First-principles data

Formula, Symmetry, Case, Theory, Remark, Heat of formation [eV per atom]
Ta5NbN6, P-62m, -, PBEsol, -, -1.34
rhombohedral In5P2AsSb2, "R3m, no. 160", -, r2SCAN+rVV10, doubtful: it includes the strain energy of another functional's geometry, -0.24
monoclinic TiSnS4, "P2/m, no. 10", "free-standing 2D crystal, thickness 1 layer", PET-OMat-S (machine-learned potential), doubtful: it includes the strain energy of another functional's geometry, -0.77
K2AgSbCl6, Fm-3m, -, r2SCAN, doubtful: it includes the strain energy of another functional's geometry, -1.42